Br1 H1 I1 Tl1 [Ima2] | DFT (PBEsol) | hole conductivity effective mass (directional harmonic mean): 0.426 m_0 | polycrystalline shear modulus in the Voigt-Reuss-Hill approximation: 6.67 GPa | modulus of elasticity (Hill average): 17.46 GPa | highest Gamma-point phonon wavenumber of the calculated cell: 1113 cm^-1 | mixing enthalpy with respect to I4/mcm TlHBr2 and I4/mcm TlHI2: 1.769 meV/atom | Hill-averaged Poisson ratio: 0.308
Br1 H3 Si1 [Cmc2_1], at a pressure of 2 GPa | DFT-LDA | lowest zone-center optical phonon frequency (negative if imaginary): 57.23 cm^-1